Calculated properties

The H_i–N_O pair in monoclinic hafnia (charge -1, spin 1/2, on the O site with 3 Hf at a mean 2.08 Å, about C1 symmetry, nucleus: Hf with 7 O at 2.05 to 2.26 Å, 5.71 Å from the atom with the most spin) was studied in r2SCAN on HSE06 geometries (remark: hardly checked against measurements for such a metal; this charge is never the stable one; the orbital term is left out, and may be large; the isotropic part lacks core polarization), where its isotropic hyperfine coupling constant of ¹⁷⁷Hf equals 14.8 MHz and its dipolar ¹⁷⁷Hf hyperfine coupling constant T (A∥ = a_iso + 2T) equals -0.42 MHz.

Within r2SCAN, an O atom (of a hydroxyl; neighbours Zn at 1.95 Å (which has 4 O), In at 2.23 Å (5 O); H at 0.996 Å; 1.0 Å from the defect) at interstitial H (charge -1; as a hydroxyl; nearest metals Zn at 2.4 Å, Zn at 2.5 Å, In at 2.6 Å, Zn at 2.7 Å and In at 2.9 Å) in amorphous indium zinc oxide with an atomic In:Zn ratio of 1:5 (remark: such values missed their lab check; a learned potential made the glass; it may ionize in a larger cell; metals trap two of the electrons, and in HSE06 such forms are almost never as stable as charge +1) is found to have a ¹⁷O C_Q of 5.86 MHz and an electric field gradient asymmetry parameter of 0.32.